First-principles data

vdW-DF-cx run on Sr₄Te₃ [R3̄m], (112̄0) facet, film thickness 11.5 Å (remark: doubtful: it includes the strain energy of another functional's geometry) finished: surface formation energy = 0.67 J m-2
HSE06 hybrid DFT run on NaCd₄As₃ [R3̄m], (112̄0) facet, film thickness 6.7 Å (remark: doubtful: it includes the strain energy of another functional's geometry) finished: surface formation energy = 0.52 J m-2
DFT (PBEsol) run on Au₂CuSn₄ [C2/m], (001) facet, film thickness 17.6 Å finished: surface formation energy = 0.62 J m-2
r2SCAN meta-GGA run on La₃Ni₇Cu₂ [C2/m], (100) facet, film thickness 8.2 Å finished: surface formation energy = 1.37 J m-2
SG4 run on LiCl₂ [P1̄], (100) facet, film thickness 10.5 Å (remark: doubtful: it includes the strain energy of another functional's geometry) finished: surface formation energy = 0.09 J m-2
PBEsol+SOC run on ZrNbMn₂ [P4/mmm], (110) facet, film thickness 4.3 Å finished: surface formation energy = 2.22 J m-2
PET-OMat-S (machine-learned potential) run on Au₈Ag₃Ga₂ [Cmmm], (110) facet, film thickness 7.0 Å finished: surface formation energy = 0.68 J m-2
DFT (PBEsol) run on dimanganese arsenide [F4̄3m], (110) facet, film thickness 3.9 Å (remark: doubtful) finished: surface formation energy = 1.80 J m-2
MACE-MPA-0 (machine-learned potential) run on Zr₂VC [P6₃/mmc], (101̄0) facet, film thickness 11.1 Å (remark: doubtful: the cell, or its vacuum, may be too small for this result) finished: surface formation energy = 1.35 J m-2
PET-OMAD-S+D3(BJ) (machine-learned potential) run on potassium hexafluorobromate(V) [R3̄m], (112̄0) facet, film thickness 3.8 Å finished: surface formation energy = 0.14 J m-2
MACE-MPA-0 (machine-learned potential) run on CoPt4Ni4 [I4/mmm], (100) surface, 7.9 Å film finished: surface formation energy = 2.12 J m-2
MS2 run on barium titanium selenide [P3m1], (112̄0) facet, film thickness 9.0 Å (remark: doubtful: it includes the strain energy of another functional's geometry) finished: surface formation energy = -0.04 J m-2
r2SCAN meta-GGA run on InGa₄AsSb₄ [Imm2], (100) facet, film thickness 4.3 Å finished: surface formation energy = 0.45 J m-2
SCAN run on AgBr₃ [R3̄m], (112̄0) facet, film thickness 4.2 Å (remark: doubtful: it includes the strain energy of another functional's geometry) finished: surface formation energy = 0.08 J m-2
HSE06 hybrid DFT run on HfNb₃CN₂ [Imm2], (100) facet, film thickness 11.0 Å (remark: doubtful: it includes the strain energy of another functional's geometry) finished: surface formation energy = 1.88 J m-2
vdW-DF run on ScPd₇Ga₂ [I4/mmm], (100) facet, film thickness 6.0 Å (remark: doubtful: it includes the strain energy of another functional's geometry) finished: surface formation energy = 1.30 J m-2
DFT (PBEsol) run on Th2NSbO [I-4m2], (100) surface, 8.0 Å film finished: surface formation energy = 1.41 J m-2
DFT (PBEsol) run on In2Au2Sn [P21/m], (010) surface, 7.1 Å film finished: surface formation energy = 0.73 J m-2
PET-OMAD-S (machine-learned potential) run on Cd₃SSe₂ [P6₃mc], (101̄0) facet, film thickness 7.3 Å finished: surface formation energy = 0.31 J m-2
rMS-RPBEl run on CoPdNi₂ [I4̄m2], (100) facet, film thickness 3.6 Å (remark: doubtful: it includes the strain energy of another functional's geometry) finished: surface formation energy = 1.99 J m-2
DFT (PBEsol) run on HgZn₄S₂Te₃ [R3m], (112̄0) facet, film thickness 8.3 Å finished: surface formation energy = 0.16 J m-2
DFT (PBEsol) run on hafnium(IV) oxide [Pbcn], (010) facet, film thickness 11.4 Å finished: surface formation energy = 1.39 J m-2
DFT (PBEsol) run on Ca₂Ag [P6̄2m], (101̄0) facet, film thickness 21.2 Å finished: surface formation energy = 0.59 J m-2
DFT (PBEsol) run on Co₂Pd₃Ni₄ [C2/m], (001) facet, film thickness 11.0 Å finished: surface formation energy = 2.29 J m-2
HISS run on MgNb₂Rh₃ [P4/mmm], (110) facet, film thickness 8.3 Å (remark: doubtful: it includes the strain energy of another functional's geometry) finished: surface formation energy = 2.17 J m-2
PET-OMat-S (machine-learned potential) run on FePd₂Au [P4/mmm], (110) facet, film thickness 5.9 Å finished: surface formation energy = 1.42 J m-2
DFT (PBEsol) run on Mn₃Pt₂Ni₅ [Pmmm], (110) facet, film thickness 4.2 Å finished: surface formation energy = 2.03 J m-2
r2SCAN+D3(BJ)+SOC run on HfTi₄C₅ [I4/m], (110) facet, film thickness 9.8 Å (remark: doubtful: it includes the strain energy of another functional's geometry) finished: surface formation energy = 3.12 J m-2
PET-OMat-S (machine-learned potential) run on Sc2Sb [P4/nmm], (101) surface, 7.3 Å film finished: surface formation energy = 1.25 J m-2
r2SCAN+D3(BJ)-ATM run on chalcopyrite CuBSe2 [I-42d], (110) surface, 3.7 Å film finished: surface formation energy = 0.34 J m-2
DFT (PBEsol) run on SrIrCuZn [R3m], (112̄0) facet, film thickness 6.4 Å finished: surface formation energy = 1.20 J m-2
HSE06 hybrid DFT run on MgTi₅ [P6̄m2], (112̄0) facet, film thickness 7.3 Å (remark: doubtful: it includes the strain energy of another functional's geometry) finished: surface formation energy = 1.78 J m-2